Ga_Si at the A-type CoSi2/Si(111) interface, 1.95×10¹⁴ per cm² by HSE06 (remark: an idealized interface; the same calculation in r2SCAN failed its lab check) => change in n-type Schottky barrier height (doped − undoped) 0.29 eV
V6C5 (0001) grown on YPd3 (111) by r2SCAN+rVV10 => interface separation energy 4.06 J/m², d_min (film–substrate) 2.07 angstrom, work function difference (film minus the substrate) 1.38 eV
junction between BaTi0.5Hf0.5O3 and Ba0.5Sr0.5Zr0.5Sn0.5O3 (substrate: BaTi0.5Hf0.5O3(001)) by a dielectric-dependent hybrid + spin-orbit coupling (remark: this method failed a lab check: barrier for electrons) => barrier height for electrons going from the first layer to the second layer 1.907 eV
film of SrO (100) on ZnCr2O4 (100) by r2SCAN+rVV10 with HSE06 band edges => barrier height for holes going from the film to the substrate 0.26 eV, barrier height for electrons going from the substrate to the film 0.77 eV
film of ferroelectric orthorhombic HfO2 (110) on GaAs (110) by r2SCAN+rVV10 with HSE06 band edges => barrier height for holes going from the film to the substrate -3.61 eV, barrier height for electrons going from the substrate to the film 1.13 eV; vs lab value: the interface of HfO2 with GaAs: valence band offset = 2.1 eV (GaAs's edge is the higher, photoemission), conduction band offset = 1.9 eV (in size)
film of RbDyS2 (0001) on BaPdS2 (010) by r2SCAN+rVV10 with HSE06 band edges (remark: 4f levels left out) => barrier height for holes going from the film to the substrate 0.46 eV, barrier height for electrons going from the substrate to the film 2.40 eV
Im-3m Li(111) on Pnma MgB4(100) by r2SCAN+rVV10 (remark: this method failed a lab check: work of separation) => interface separation energy 1.82 J/m²
crystalline Al3Ti in contact with a-HfSiO4 by r2SCAN (remark: a learned potential made the glass; this method failed its lab check) => eWF 4.157 eV
MgO (100) grown on WN (10-10) by r2SCAN+rVV10 (remark: an idealized interface; this method failed its lab check) => relaxed-ion inverse interface capacitance -3.7 m²/F, relaxed-ion interfacial contribution to the equivalent oxide thickness -1.3 angstrom
TaSb2 (10-1) grown on ZnV2O6 (10-1) by r2SCAN+rVV10 (remark: this method failed a lab check: work of separation) => interface separation energy 0.42 J/m²
C2/m NbAs2(20-1) on Cm B4C(010) by r2SCAN+rVV10 => d_min (film–substrate) 1.97 angstrom
Y4C5 (100) grown on ZnSe (110) by r2SCAN+rVV10 => d_min (film–substrate) 2.18 angstrom, interfacial dipole shift -1.16 eV